{"compound": "gaseous BH2(tBu)⁺", "system": "doublet, rearranged, cation of: (tert-butyl)borane", "method": "ωB97X-D3(BJ)", "Hirshfeld charge on the B atom [e]": 0.19, "Hirshfeld spin population on the B atom": 0.22}